Ir$_{8}$Al (space group I4/mmm, tetragonal), (0 0 1) surface plane, 7.7-Å-thick slab / DFT (PBEsol) / theoretical band gap 0.00 eV
SbAlTe$_{3}$ (space group P2$_{1}$/m, monoclinic) / r2SCAN meta-GGA (remark: doubtful: the gap is so narrow that the bands may be crossed or inverted) / theoretical band gap 0.08 eV
TiRh$_{2}$Fe (space group C2/m, monoclinic) / BLYP / theoretical band gap 0.00 eV
Rb2KTcO4 (space group I-4), (100) surface, 6.3 Å film / HSE06 hybrid DFT / theoretical band gap 1.98 eV
CsLiTeCl6 (space group P312) / ωB97X / theoretical band gap 8.28 eV
Ir$_{3}$Pt (space group I4/mmm, tetragonal), (1 0 0) surface plane, 5.8-Å-thick slab / r2SCAN meta-GGA / theoretical band gap 0.00 eV
NaAlF4 (space group Cmcm), (110) surface, 7.1 Å film / DFT (PBEsol) / theoretical band gap 6.27 eV
Pb$_{4}$SnSe$_{2}$Te$_{3}$ (space group I4mm, tetragonal), (1 0 0) surface plane, 4.4-Å-thick slab / HSEsol / theoretical band gap 1.73 eV
Y$_{3}$RhGa$_{3}$Sn$_{2}$ (space group P-62m, hexagonal), (10-10) surface plane, 18.6-Å-thick slab / N12 / theoretical band gap 0.00 eV
YRhAl$_{4}$Ge$_{2}$ (space group R-3m, rhombohedral), (11-20) surface plane, 10.2-Å-thick slab / HSE06 hybrid DFT / theoretical band gap 0.00 eV
Zr2TiO6 (space group P42/mnm) / HSE06 hybrid DFT / theoretical band gap 4.24 eV
Au$_{4}$Al (space group P2$_{1}$3, cubic), (0 0 1) surface plane, 3.5-Å-thick slab / HSE06 hybrid DFT / theoretical band gap 0.00 eV; vs expt.: bulk Au4Al (P213): band gap 0 eV (a metal, no gap)